{"compound": "LaCeBr6", "space_group": "Amm2", "method": "r²SCAN+rVV10 shifted to the HSE06 gap", "refractive index at 589 nm (along a)": 1.92, "refractive index at 589 nm (along b)": 1.96, "refractive index at 589 nm (along c)": 1.88}
{"compound": "LaNi3Pt2", "space_group": "Cmmm", "method": "r2SCAN meta-GGA", "remark": "metallic, and in good metals electrons carry most of the heat", "bulk over shear modulus": 2.30, "longitudinal sound speed [km/s]": 4.65, "transverse sound speed [km/s]": 2.44, "mean sound speed [km/s]": 2.73, "Debye temperature [K]": 323, "minimum lattice thermal conductivity [W/(m K)]": 0.84}